Simulation summary

compound; symmetry; case; theory; remark; result
gas-phase reaction SiHCl3 + (CH3)3CNH2 → SiCl3NHC(CH3)3 + H2; -; -; CCSD(T)//ωB97X-D3(BJ); the same calculation in ωB97M-V missed its lab check on activation energies; ΔH‡ (298 K, singlet path, vs. separated reactants) 148.2 kJ mol⁻¹
otherwise clean Si0.75Ge0.25(001)-(2×1) coherently strained to Si (−1.0% strain); -; reaction Cl* + H* → HCl(g) (recombinative desorption) at neighbouring atoms of two dimers in one row (Si-Cl and Si-H), lateral cell area of 2.36 nm²; HSE06-D3(BJ)//r2SCAN+rVV10; "r2SCAN+rVV10 missed its lab check on barriers; one random arrangement of the alloy; the saddle may be that of another motion"; "Ea 2.20 eV; Eb,rev referenced to the adsorbed products 0.08 eV; overall barrier height, largest energy difference between any state and a later, higher one, counting desorption 2.54 eV"
hydroxylated monoclinic HfO2(-111) surface (2.3 terminal OH/nm², 2.3 bridging OH/nm²); -; Ru atom (bonded to 10 C) of intact adsorbed RuCp2, adsorption density 0.76 nm⁻²; HSE06 ΔSCF on r2SCAN+rVV10 geometries; "its lab check passed, but had no case like this; its calibration, in a metal, may not carry over; less sure for a transition metal in a compound"; Ru 3d5/2 core ionization energy (relative to the vacuum level of the surface with no adsorbate, calibrated using one experimental peak) 285.49 eV
surface reaction H2O(ads) + F(ads) → HF(ads) + OH(ads) on Ir(211); -; -; RPBE//rev-vdW-DF2; the saddle is mainly another motion than the bond's breaking; activation barrier from reactants adsorbed at infinite separation 0.39 eV
gas-phase reaction W(O)H⁻ → WH⁻ + O; -; -; ωB97M-V//ωB97X-D3(BJ); not checked against measurements; dissociation energy D_0 7.60 eV
beta-Ga2O3; -; F–vacancy defect pair (F_O–V_Ga), charge 0, spin 1, on the Ga site with 4 O at a mean 1.84 Å and the O site with 3 Ga at a mean 1.91 Å, about C1 symmetry, nucleus: Ga with 4 O at 1.83 to 1.86 Å, 6.23 Å from the atom with the most spin; r2SCAN on HSE06 geometries; "the isotropic part lacks core polarization; in a test radical the isotropic part was over 25% off the all-electron value"; "isotropic hyperfine parameter a(⁶⁹Ga) -28.3 MHz; axial hyperfine coupling constant b of ⁶⁹Ga (with A∥ = a + 2b) 0.71 MHz"
V_O with added N near the a-SiO2/a-InGaZnO4 interface; -; at a depth of 6.4 Å in amorphous InGaZnO4 from interface 1; TASK; "one site in one model; a metastable level in HSE06; the glass itself may hold the carrier; includes a wider rearrangement of the stack; the same calculation in HSE06 missed its lab check"; "(+2/+1) charge transition level above the VBM of amorphous InGaZnO4 1.54 eV; (+1/0) charge transition level above the VBM of amorphous InGaZnO4 0.86 eV"
P1 Pd5 Zn1; P4/mmm, tetragonal; -; r2SCAN with spin–orbit coupling; not checked against measurements; "electron-phonon coupling constant λ 0.226; λtr (∥ a) 0.232; λtr along the c axis 0.245; ω_log 13.1 meV"
InGaZnO4 with an amorphous structure; -; "O atom (bonded to 3 In and 1 Ga; 3.34 Å from the defect) at interstitial H (charge +1; as a hydroxyl; nearest metals Ga at 2.3 Å, In at 2.7 Å, In at 2.8 Å, Ga at 2.8 Å and In at 3.0 Å)"; HSE06 on r2SCAN geometries; "such values missed their lab check; a learned potential made the glass"; NQCC C_Q for ¹⁷O 2.41 MHz
β-Si3N4; P63/m; vacancy of N, charge +2, spin 1/2, on the N site with 3 Si at a mean 1.73 Å, about Cs symmetry, nucleus: N with 3 Si at 1.68 to 1.76 Å, 1.68 Å from the atom with the most spin, mean of 4 alike; r2SCAN on HSE06 geometries; this charge is never the stable one; "¹⁴N quadrupole coupling constant e²qQ/h -2.11 MHz; Voronoi atomic spin population ρ 0.022 electrons"
Ce-alloyed polar Pca2₁ ZrO2 with Ce on 6.25% of cation sites; -; (111) film, +3% biaxial strain, Zr30Ce2O64 SQS cell, single domain, axis 1 = long axis, axis 3 ∥ P (fluorite reference); r2SCAN; "not checked against measurements; the polar phase is strongly distorted"; effective piezoelectric coefficient d33,f of a clamped film along the film normal 4.46 pm/V
SrPt2As2; P21/c; r2SCAN structure, axes b < c < a; PBEsol; -; ⟨vF⟩ 3.78 ×10⁵ m/s
amorphous In-Ga-Zn oxide (In:Ga:Zn = 3:2:1); -; O atom (neighbours In at 2.06 Å (which has 6 O), In at 2.12 Å (5 O), In at 2.13 Å (6 O), In at 2.18 Å (6 O)), defect-free, quenched sample 1; r2SCAN; "not checked against measurements; a learned potential made the glass"; O 1s binding energy shift in the initial-state approximation, relative to the O mean in the pristine film -0.46 eV
the aqueous cleavage of the Si-O bond of Si(CH3)2F-OSiH3 (a cluster model of a low-k organosilicate) by OH⁻; -; 3 further explicit waters, etchant at 1 mol/L, associative path; PBE0-D3(BJ)/SMD//B3LYP-D4; this method missed its lab check; "activation free energy at 25 °C (largest rise from the reactants or any earlier minimum) 54.2 kJ mol⁻¹; log10 k (Eyring, per bond, k in s⁻¹, 25 °C, 1 M etchant) 3.3"
gas-phase dissociation BMe3(OH2) → BMe3 + H2O; -; -; PBE0-D3(BJ)//ωB97X-D3(BJ); not checked against measurements; ΔE_diss(0 K) 0.04 eV
Si2 Ti1; Fddd, orthorhombic; C54, lattice parameters b < a < c, under purely uniaxial tensile stress in the [011] direction; r2SCAN; -; minimum phonon frequency over q-points commensurate with a small supercell at a tensile strain of 10% (excluding acoustic modes at Γ, imaginary given as negative) 3.26 THz